DFT results

Q: What does B3LYP-D4/C-PCM give for the third transition state in the aqueous cleavage of the Si-N bond of Si(NHSiH3)(NH2)2-NHSiH3 (a cluster model of silicon nitride) by two HF (3 further explicit waters, etchant at 1 mol/L, its parts already together, associative path; at this point: Si-F forms)?
A: The length of the Si–N bond to the leaving group is 1.729 angstrom, the unsigned wavenumber of the imaginary mode is 72 1/cm, the bond-forming Si–F distance is 2.622 angstrom and the forming bond–leaving group bond angle is 172 deg.